ZrTa₃N₆ (P2₁/m, no. 11) by r²SCAN => interband ε2 (3 eV) 9.1, interband ε2 (5 eV) 9.7
CuAu₉In₂ (P4/mmm, no. 123) by r²SCAN => interband ε2 (3 eV) 8.2, interband ε2 (5 eV) 5.0
LaTaSi₃ (P6₃/mmc, no. 194) by r²SCAN => interband ε2 (3 eV) 22, interband ε2 (5 eV) 13
Co₂MnSi (P4/mmm, no. 123) by r²SCAN => interband ε2 (3 eV) 24, interband ε2 (5 eV) 8.5
Mg₂HfZr₃N₆ (C2/m, no. 12) by r²SCAN => interband ε2 (3 eV) 3.1, interband ε2 (5 eV) 3.6
Ti₂CTe₂ (P3̄m1, no. 164) by r2SCAN+rVV10 => interband ε2 (3 eV) 15, interband ε2 (5 eV) 7.1
Cu7GaAl4 (P-1) by r²SCAN => interband ε2 (3 eV) 18, interband ε2 (5 eV) 6.6
Zr₂Ni₂Si₃ (Cmcm, no. 63) by r²SCAN => interband ε2 (0.5 eV) 63, interband ε2 (0.75 eV) 41, interband ε2 (1 eV) 29, interband ε2 (1.25 eV) 29, interband ε2 (1.5 eV) 27, interband ε2 (2 eV) 22
BaAgO₂ (Cmcm, no. 63) by r²SCAN => interband ε2 (3 eV) 2.6, interband ε2 (5 eV) 2.9
Zr₄Ru₃Ir (Pmmm, no. 47) by r²SCAN => interband ε2 (3 eV) 18, interband ε2 (5 eV) 14
La₅P₄O (I4, no. 79) by r2SCAN+rVV10 => interband ε2 (0.5 eV) 11, interband ε2 (0.75 eV) 3.5, interband ε2 (1 eV) 1.4, interband ε2 (1.25 eV) 1.1, interband ε2 (1.5 eV) 3.3, interband ε2 (2 eV) 6.7
Nb2VW8 (C2/m) by r²SCAN => interband ε2 (3 eV) 21, interband ε2 (5 eV) 23